Computed values

The (010) surface of Ba2IrPdIn4 [Amm2] (4.5 Å film) was studied in DFT-r2SCAN, where its surface energy equals 0.84 J/m2. Within HSE12, the (110) surface of Zr₂Co₃Si₄ [Cmce] (d_slab = 7.2 Å) (remark: doubtful: it includes the strain energy of another functional's geometry) is found to have a surface energy of 2.50 J/m2. The (10-11) surface of Ta₃C₂ [R-3c] (d_slab = 9.0 Å) was studied in DFT (LDA) (remark: doubtful: it includes the strain energy of another functional's geometry), where its surface energy equals 3.87 J/m2. The (010) surface of WSi₂C₃ [Imm2] (d_slab = 14.3 Å) was studied in SevenNet-0 (machine-learned potential), where its surface energy equals 1.65 J/m2.